First-principles data

Q: What does DFT-PBEsol give for wurtzite AlN with Ca on 4.17% of the cation sites and V on 2.08% of the cation sites (stress-free, one quasi-random Al45Ca2VN48 cell, uniform polarization reversal through the layered hexagonal structure) (remark: the same calculation in r2SCAN+rVV10 missed its lab check; real films switch at far lower fields)?
A: The homogeneous-switching coercive field from the path's steepest slope, forward is 24.6 MV/cm and the backward-switching intrinsic Ec, from the steepest gradient of the energy–polarization path is 24.7 MV/cm.

Task: estimate the DFT (r2SCAN) result for an O vacancy (charge +1; the missing O was bonded to 2 In and 1 Ga; nearest metals Ga at 1.6 Å, In at 2.0 Å, Zn at 3.2 Å, Zn at 3.3 Å and In at 3.3 Å) in amorphous In-Ga-Zn-O (In:Ga:Zn = 5:1:6) (remark: not checked against measurements; a learned potential made the glass; this form is never the stable one in HSE06).
Answer: overall ESR hyperfine broadening from In, Ga and H nuclei (standard deviation σ) 145.1 mT, rms EPR linewidth ΔB_rms (whole pattern, In, Ga and H hyperfine structure, top-contributing nucleus left out) 25.8 mT and spin-density participation ratio normalised to a cell of about 160 atoms 0.061